Calculated properties

rhombohedral RbLaSe₂ (R3̄m) by HSEsol -> theoretical E_gap 2.9 eV
hexagonal CsRbV₂H₆ (P6̄m2) by r2SCAN+rVV10 -> theoretical E_gap 2.3 eV